Calculated properties

* α-cristobalite SiO2(101) slab with single (Q3) silanols at a coverage of 4.9 nm⁻², O atom (in C2H6GaO; bonded to H and Ga; accepting an H bond from O) of the adsorbed product of the step O-GaEt2* + H2O → O-GaEt(OH)* + C2H6 (earlier: GaEt3 binds at O-H and loses Et as C2H6), 0.61 nm⁻² coverage: HSE06 ΔSCF on r²SCAN+rVV10 geometries (remark: not checked against measurements; the product may have lower forms) O 1s binding energy shift relative to O bonded to 2 H in gas-phase H2O -2.29 eV